Simulation summary

formula  case  theory  remark  Fe contribution to the conduction band minimum [%]  conduction band edge spin splitting (minority minus majority) [eV]
2H-stacked MoSe$_{2}$ (P63/mmc) in which iron substitutes for 4.17% of the molybdenum atoms (impurity density 6.7×10²⁰ cm⁻³)  bulk layered host, neutral dopants in periodic supercell geometry, lattice held at undoped r2SCAN+rVV10 values, site sym. mm2, w/o SOC  LAK on r²SCAN+rVV10 geometries  not checked against measurements; another form is close in energy, and other methods may prefer it  8.0  -0.053